First-principles data

When InGaAl2N4 (C2/m) is calculated with DD-PBE0, the calculated energy band gap is 3.35 eV.
We ran QSGW on CS2 (Cmce) and found that its calculated energy band gap is 6.50 eV.
We ran M05-2X on S (P21/c, no. 14) (-3.6% axial strain in the [001] direction) (remark: doubtful: the k-points may have missed a band edge, or a crossing of bands) and found that its calculated energy band gap is 6.05 eV. In the lab, unstrained S (Fddd) shows a band gap of 2.6 eV (300 K).
We ran DFT (PBEsol) on HfMnRhNi (F-43m, no. 216) and found that its calculated energy band gap is 0.00 eV.